Computed values

Within PET-OMAD-S (machine-learned potential), ReRh in P4/mmm is found to have a lowest optical phonon at the zone centre (negative if imaginary) of 130.6 cm⁻¹. Within DFT-PBEsol, tetragonal SrTiO3 in I4/mcm (+2% uniaxial strain along [001], other dimensions held) is found to have a lowest optical phonon at the zone centre (negative if imaginary) of -184.0 cm⁻¹.